| Formula | Symmetry | System | Method | Remark | Result |
|---|---|---|---|---|---|
| B_Si–H complex near the interface between SiO2 and the polar faces of 4H-SiC | - | 3.7 Å into the 4H-SiC from interface 1, the Si face, (0001), of 4H-SiC against SiO2 | HISS | one site in one model; one charge is only metastable; the same calculation in HSE06 missed its lab check | (0/-1) charge transition level above the VBM of 4H-SiC 4.09 eV |
| gas-phase proton-transfer reaction TiI4 + HBr → TiBrI3 + HI | - | - | r²SCAN-D4//ωB97X-D3(BJ) | the same calculation in ωB97M-V missed its lab check on activation energies | enthalpic barrier at 298 K from infinitely separated reactants along the singlet reaction path 40.3 kJ mol⁻¹ |
| HBr adsorbed on GaN(0001), with H on three in four of the top Ga atoms | - | coverage 0.95 per nm², intact | HSE06-D3//r²SCAN+rVV10 | not checked against measurements; the slab has an unscreened polarization field; at best metastable, as a reacted form is lower in r2SCAN+rVV10 | energy of adsorption, negative when adsorption is favorable -0.21 eV |
| gas-phase reaction Ti(iPr)(OMe)3 → Ti(OMe)3 + iPr | - | - | a collision-limit estimate on ωB97M(2)//PBE0-D3(BJ) | not checked against measurements | log10 of an upper bound on the high-pressure rate constant in s⁻¹ at 200 °C -3.3; log10 of an upper bound on the high-pressure rate constant in s⁻¹ at 300 °C 0.8; log10 of an upper bound on the high-pressure rate constant in s⁻¹ at 400 °C 3.7 |
| wurtzite AlN | P63mc | Mg on Al's site next to Zr on Al's site, charge -1, spin 1/2, about Cs symmetry, nucleus: Mg with 4 N at 2.00 to 2.07 Å, part of the defect, 2.94 Å from the atom with the most spin | HSE | - | ²⁵Mg quadrupolar coupling constant CQ 7.51 MHz; electric field gradient asymmetry parameter 0.85; spin-up minus spin-down electron count in the atom's Voronoi cell 0.020 electrons; atomic p spin population ρp (PAW sphere) 0.001 electrons; d-orbital spin population in the atom's PAW sphere 0.001 electrons |
| step SiF3(Si(GeH3)(SiH3)2) + H2O → SiF3(OH) + SiH(GeH3)(SiH3)2 in aqueous medium | - | undissociated molecules at 1 mol/L in pure water, no explicit solvent | PBE0-D3(BJ)/SMD//B3LYP-D4 | checked against only a few measurements | ΔG_rxn at 25 °C -87.2 kJ mol⁻¹ |
| fluorinated anatase TiO2(001), with 4.7 terminal F per nm², after replacing 3.1 O per nm² by 2 F each | - | removal of one surface atom as TiF4(g), 1.28 nm² cell | HSE06//r²SCAN+rVV10 | not checked against measurements; a rebuilt layer, which a real surface needn't reach; an upper bound | lowest-energy removal cost among the sites examined, any ligands taken off the surface 2.64 eV |
| Sc,W-codoped polar orthorhombic HfO2 (Pca2₁) with 12.5% Sc and 6.25% W on the cation sites | - | stress-free, one quasi-random Hf26Sc4W2O64 cell, uniform polarization reversal through the tetragonal structure | r²SCAN | the same calculation in r2SCAN+rVV10 missed its lab check; the tetragonal structure is distorted; real films switch at far lower fields | intrinsic Ec from the steepest slope of the path (forward) 14.8 MV/cm; intrinsic coercive field for backward switching, from the steepest slope of the energy path 12.7 MV/cm |
| gaseous PH2Br | - | name: bromophosphine | binary-encounter-Bethe (BEB) theory on G0W0 levels//ωB97X-D3(BJ) | not checked against measurements | electron ionization (EI) cross-section peak energy 60 eV |
| bixbyite indium sesquioxide | - | O-site N, charge +2, spin 1/2, about C1 symmetry, nucleus: In with 5 O at 2.11 to 2.23 Å and 1 N at 2.32 Å, 2.32 Å from the atom with the most spin | HSE | - | ¹¹⁵In nuclear quadrupole coupling constant 148 MHz; electric field gradient asymmetry parameter 0.59; spin-up minus spin-down electron count in the atom's Voronoi cell -0.002 electrons; s-orbital spin population in the atom's PAW sphere -0.004 electrons; atomic p spin population ρp (PAW sphere) -0.001 electrons; d-orbital spin population in the atom's PAW sphere 0.003 electrons |
| zinc monoselenide | - | Zn-site Ge, neutral, 1e20 defects/cm³ | HSE06 (partly with r²SCAN force constants) + T-matrix and Boltzmann transport | the same calculation in r2SCAN missed its lab check; from a small supercell, whose images affect the defect strongly | decrease in the lattice contribution to the thermal conductivity at 300 K 43 %; added lattice thermal resistivity Δ(1/κL) at 300 K 43 m K/kW |
| BN | F-43m | C on B's site next to a vacancy of N, charge +1, spin 1/2, about C3v symmetry, nucleus: B with 3 N at 1.52 to 1.54 Å, 2.75 Å from the atom with the most spin, mean of 3 alike | DD-PBE0 on HSE06 geometries | - | isotropic ¹¹B hyperfine coupling constant 31.8 MHz; dipolar hyperfine coupling T of ¹¹B (A∥ = a_iso + 2T) 5.04 MHz; boron-11 quadrupole coupling constant (QCC) 1.83 MHz; spin-up minus spin-down electron count in the atom's Voronoi cell 0.072 electrons |